DFT results

With r2SCAN, we obtain for Y4Mg3Cu (P4/mmm) a partial DOS of Y 4d states at EF per eV and Y atom of 1.03 and a partial DOS of Cu 3d states at EF per eV and Cu atom of 0.11. With r2SCAN, we obtain for Sc6Rh5Si (Cmmm) a partial DOS of Sc 3d states at EF per eV and Sc atom of 0.24, a partial DOS of Rh 4d states at EF per eV and Rh atom of 0.34 and a partial DOS of Si 3p states at EF per eV and Si atom of 0.36.